| formula | space group | functional | Hill shear modulus [GPa] | Hill Young's modulus EH [GPa] | Γ-point frequency of the computational cell's topmost phonon branch [cm⁻¹] | mixing energy relative to NaRuF₆ and NaOsF₆ in the P312 structure [meV atom⁻¹] | νH | vL (polycrystal) [km/s] |
|---|---|---|---|---|---|---|---|---|
| monoclinic RuOsNa₂F₁₂ | C2 | SevenNet-0 (machine-learned potential) | 6.71 | 17.21 | 622.5 | -4.170 | 0.284 | 2.435 |